InP (indium monophosphide) (space group #216), ordered alloy with antimony at a site fraction x = 1/8 on the phosphorus sublattice, F-43m In8P7Sb cell, zero net charge, (111)[11-2] shear deformation with all other strains free to relax by DFT-r2SCAN → minimum In–Sb distance at maximum stress among atoms that are neighbors in the unstrained crystal 2.74 Å, max. In-Sb interatomic distance at max. stress (zero-strain neighbor list) 2.81 Å, minimum In–P distance at maximum stress among atoms that are neighbors in the unstrained crystal 2.54 Å, max. In-P interatomic distance at max. stress (zero-strain neighbor list) 2.66 Å